r2SCAN+rVV10 run on H-covered Si(110) with one adatom bound to each topmost Si, etch step (*Si)SiH3 → *SiH + SiH2(g) (SiH2 leaving; once the site has reacted with 2 H2), 1.25 nm² slab model (remark: may include the relief of strain in an etched pit) finished: length of the new Si-H bond in the product = 1.49 Å